Crystal; Space group; Case; Functional; Remark; D(E) averaged from about 0.4 eV below to about 0.4 eV above E_F [states/eV per atom]
ytterbium dialuminide; #227; -; r2SCAN meta-GGA; doubtful; 3.256
Sc2Zn3Si; #69; neutral zinc vacancy (site 2 of 2), 36-atom simulation cell; rev-vdW-DF2; -; 0.554